Simulation summary

Compound, System, Theory, Remark, Result
"AlAs(110), otherwise clean", "reaction SiH3* → SiH2* + H* (decomposition of an adsorbed fragment; the group's H moves to a surface Al atom that is two bonds from its site, and its Si atom bonds to a surface As atom that is three or more bonds from its site) at two bonded surface atoms (Al-SiH3 and As-H), simulation box cross-sectional area: 1.36 nm2", r2SCAN+rVV10, "its k-points omit Γ, so the gap may be too wide", slab HOMO energy vs. vacuum before reaction -5.92 eV; pre-reaction slab LUMO (vs. vacuum) -4.01 eV
β-Si₃N₄(0001) with respective NH₂ and NH surface densities of 6.0 and 6.0 nm⁻², "reaction N-InMe(NH2)* + NH3 → N-In(NH2)2* + CH4 (co-reactant's ligand exchange; following N-H* + InMe3 → N-InMe2* + CH4 and then N-InMe2* + NH3 → N-InMe(NH2)* + CH4; the grafted In is bonded to one N and two NH2 of the surface), simulation box cross-sectional area: 1.50 nm2", r2SCAN+rVV10, -, "ε_HOMO of the product slab relative to the vacuum level after removal of any volatile product -4.48 eV; lowest unoccupied eigenvalue of the final-state slab (E_vac = 0, any gas-phase product removed) -0.96 eV; outward dipole moment change Δμ per cell after the reaction step, relative to the surface before it, excluding any gas-phase product -0.01 e Å"
Ge(111) with a single hydrogen atom chemisorbed on each first-layer germanium atom, "etch step (*Ge)GeF3 + HF(g) + H2O(g) → *GeH + GeF4(g) + H2O(g) (HF breaking the last Ge-Ge back bond, with H2O as the proton's relay; once the site has reacted with 2 HF), simulation box with 1.25 nm² in-plane area", r2SCAN+rVV10, "its k-points omit Γ, so the gap may be too wide", "slab HOMO energy vs. vacuum before the reaction step -5.44 eV; E_LUMO (slab, before reaction, vs. vacuum) -3.98 eV"
Si(110) with a single fluorine atom chemisorbed on each first-layer silicon atom, "etch step (*Si)(*SiF)SiF2 + H2O(g) → (*Si)SiF2(OH) + *SiHF (H2O breaking the Si-Si chain bond; once the site has reacted with 1 F2), simulation box with 1.25 nm² in-plane area", r2SCAN+rVV10, "its k-points omit Γ, so the gap may be too wide", "slab HOMO energy vs. vacuum before the reaction step -7.08 eV; E_LUMO (slab, before reaction, vs. vacuum) -5.07 eV"
α-quartz SiO₂(10-10) with 7.6 × 10¹⁴ vicinal silanols cm⁻², "etch step (*O)2Si(OH)2 + H2O(g) + H2O(g) → (*O)Si(OH)3 + *OH + H2O(g) (H2O breaking the Si-O back bond, with a second H2O as the proton's relay; once the site has reacted with 1 H2O), simulation box with 1.31 nm² in-plane area", r2SCAN+rVV10, -, "slab HOMO energy vs. vacuum before the reaction step -8.52 eV; E_LUMO (slab, before reaction, vs. vacuum) -2.19 eV; change Δp in the outward component of the cell's electric dipole moment from the starting surface to the activated complex 0.72 e Å"
"hydroxylated monoclinic HfO₂(-111), with 2.3 terminal OH and 2.3 bridging OH per nm²", "reaction O-H* + TiI4 → O-TiI3* + HI (first ligand exchange), simulation box cross-sectional area: 1.31 nm2", r2SCAN+rVV10, -, "slab HOMO energy vs. vacuum before reaction -7.02 eV; pre-reaction slab LUMO (vs. vacuum) -2.18 eV; ε_HOMO of the product slab relative to the vacuum level after removal of any volatile product -6.33 eV; lowest unoccupied eigenvalue of the final-state slab (E_vac = 0, any gas-phase product removed) -4.81 eV"
AlN(0001) at 0.75 monolayer F coverage (per outermost Al atom), "etch step *AlF2 + *N + HF(g) + H2O(g) → *AlF2-F + *N-H + H2O(g) (HF splitting its H-F bond over AlF2 and N, with H2O as the proton's relay), simulation box with 1.00 nm² in-plane area", r2SCAN+rVV10, one edge is a state of the slab's back; the polar slab has an unscreened field, "slab HOMO energy vs. vacuum before the reaction step -8.38 eV; E_LUMO (slab, before reaction, vs. vacuum) -4.91 eV"
Si₀.₅Ge₀.₅(100)-2×1 with one Cl saturating the dangling bond of each dimer atom, "etch step (*Ge)(*Si)GeCl2 → the surface without it + GeCl2(g) (GeCl2 leaving; once the site has reacted with 1 HCl), at the Ge that starts bonded to Cl at 2.17, Cl at 2.18, Si at 2.41 and Ge at 2.45 Å, whose 2.41 Å bond breaks, whose 2.45 Å bond breaks, 1.22 nm² cell", r2SCAN+rVV10, "includes the strain of a crowded layer; its k-points omit Γ, so the gap may be too wide; one random arrangement of the alloy", "slab HOMO energy vs. vacuum before the reaction step -6.32 eV; E_LUMO (slab, before reaction, vs. vacuum) -4.79 eV; position of the slab's highest occupied electronic level after the step and loss of any gaseous product (vacuum level set to zero) -6.31 eV; lowest unoccupied eigenvalue of the reacted slab, referenced to the vacuum level, with no gas-phase products present -5.62 eV"
adsorbate-free hexagonal La₂O₃(0001), "etch step SF4(g) → F (on 3 La) + SF3 (on 2 La and 1 O), with the surface's La-O formed (SF4 breaking its S-F bond), simulation box with 1.20 nm² in-plane area", r2SCAN+rVV10, -, "slab HOMO energy vs. vacuum before the reaction step -5.80 eV; E_LUMO (slab, before reaction, vs. vacuum) -1.34 eV; outward dipole moment of the cell with the products adsorbed, relative to the unreacted surface -0.58 e Å"
bare GaAs(110) slab, "etch step *Ga + *AsH2 + HCl(g) → *Ga-Cl + AsH3(g) (HCl turning AsH2 into AsH3; once the site has reacted with 2 HCl), simulation box with 1.35 nm² in-plane area", r2SCAN+rVV10, "its k-points omit Γ, so the gap may be too wide", "slab HOMO energy vs. vacuum before the reaction step -5.97 eV; E_LUMO (slab, before reaction, vs. vacuum) -4.27 eV; position of the slab's highest occupied electronic level after the step and loss of any gaseous product (vacuum level set to zero) -6.31 eV"
H-terminated 4H-SiC(0001) (one H per surface Si atom), "etch step (*C)3Si• + C2F6(g) → (*C)3SiF + CF3(CF2)(g) (the dangling bond taking F from C2F6), simulation box with 0.98 nm² in-plane area", r2SCAN+rVV10, on the hexagonally stacked one of this polytype's two terraces, "slab HOMO energy vs. vacuum before the reaction step -5.37 eV; E_LUMO (slab, before reaction, vs. vacuum) -3.63 eV; change Δp in the outward component of the cell's electric dipole moment from the starting surface to the activated complex 0.05 e Å"
GaN(10-10) facet whose top Ga atoms each carry one OH and whose top N atoms each carry one H, "etch step *Ga + *OH + HF(g) + NH3(g) → *Ga-F + H2O(g) + NH3(g) (HF turning OH into H2O, with NH3 as the proton's relay), simulation box with 0.99 nm² in-plane area", r2SCAN+rVV10, -, "slab HOMO energy vs. vacuum before the reaction step -6.52 eV; E_LUMO (slab, before reaction, vs. vacuum) -3.64 eV; position of the slab's highest occupied electronic level after the step and loss of any gaseous product (vacuum level set to zero) -6.80 eV; lowest unoccupied eigenvalue of the reacted slab, referenced to the vacuum level, with no gas-phase products present -3.91 eV"
GaP(110) (clean surface), "reaction P2(g) → P2* (adsorption of a growth species), simulation box cross-sectional area: 1.25 nm2", r2SCAN+rVV10, "its k-points omit Γ, so the gap may be too wide", "E_HOMO − E_vac of the slab before adsorption -5.79 eV; lowest unoccupied orbital energy of the substrate slab before adsorption, relative to vacuum -3.92 eV; energy of the highest occupied slab level after adsorption, vacuum-referenced -5.91 eV; bottom of the unoccupied states of the slab with the molecule adsorbed, relative to the vacuum level -4.31 eV"